First-principles data

Within r2SCAN, BeSeTeZn (#156) is found to have an average volume per atom of 23 Å^3/atom.

ScYZn4 (#12) was studied in r2SCAN, where its average volume per atom equals 18 Å^3/atom.

CsO2Tl (#166) ((0001) in-plane biaxial strain of -2.25%) was studied in r2SCAN, where its average volume per atom equals 18 Å^3/atom.

Within BEEF-vdW, CdHg3O4 (#6) is found to have an average volume per atom of 17 Å^3/atom.